First-principles data

RPBE ΔSCF on r²SCAN+rVV10 geometries predicts that a surface Ni atom (bonded to 6 Al and 4 Ni, and to Al of the adsorbate; 0.2 Å below the adsorbate-free surface's top heavy atom) beside intact adsorbed AlHMe2 on bare NiAl(110) (coverage 1.08 per nm²) (remark: its lab check passed, but had no case like this; partly dissociated, with a bond stretched by over 18%) has a Ni 2p3/2 core-level binding energy (CLBE, Fermi-level reference, aligned to one measured peak) of 852.86 eV and a ΔEB(Ni 2p3/2) relative to the substrate line of -0.01 eV. PBEsol ΔSCF on r²SCAN+rVV10 geometries gives a surface Ni atom (bonded to 3 Si, and to N of the adsorbate; 0.2 Å above the adsorbate-free surface's top heavy atom) beside reacted NF3 (split into N (on Ni and Si) and 3 × F (on Si)) on bare NiSi(010), in the setting Pnma, whose b is the shortest axis (coverage 0.89 per nm²) (remark: its lab check passed, but had no case like this; the thin slab distorts; the surface is metastable, as it has a lower form; its calibration, in a metal, may not carry over; other products may be lower) a Ni 2p3/2 core-level binding energy (CLBE, Fermi-level reference, aligned to one measured peak) of 852.57 eV.